1. rhombohedral lanthanum aluminium oxide [R3̄c, No. 167], arsenic replacing aluminum: r²SCAN with HSE06 band edges (remark: r2SCAN misplaces the host's 4f levels; the host's gap may be too narrow) transition level above valence band (+2/0) 3.74 eV, transition level below conduction band (+2/0) 1.58 eV